Calculated properties

## Ge1 Si3 Sn2 (Imm2), under uniaxial strain of +1.5% in the [010] direction
r2SCAN+rVV10 results
DOS near EF (about ±0.2 eV): 0.059 states/eV per atom

## Si1 Y1 Zn1 (P-62m)
PW91 results
DOS near EF (about ±0.2 eV): 0.633 states/eV per atom

## NbMoN2 (P-3m1)
GGA-PBEsol results
DOS near EF (about ±0.2 eV): 0.354 states/eV per atom

## Al1 Co1 Nb1 Ru1 (P4mm)
DFT-LDA results
DOS near EF (about ±0.2 eV): 0.714 states/eV per atom
average electron speed at the Fermi level: 2.930 10⁵ m/s

## Al2 Co1 (I4/mmm)
DFT-LDA results
DOS near EF (about ±0.2 eV): 0.481 states/eV per atom
average electron speed at the Fermi level: 3.295 10⁵ m/s

## Co1 Ni2 Pt3 Si3 (I-4m2)
GGA-PBEsol results
DOS near EF (about ±0.2 eV): 0.735 states/eV per atom
spin polarisation in the vicinity of the Fermi level: -4.59 %
maximum atom-resolved spin moment: 0.191 μ_B

## Re1 Se4 Sn1 (P-6m2)
GGA-PBEsol results
DOS near EF (about ±0.2 eV): 0.578 states/eV per atom

## Al5 Cu1 Ni3 Rh1 (P4mm)
DFT-LDA results
DOS near EF (about ±0.2 eV): 0.357 states/eV per atom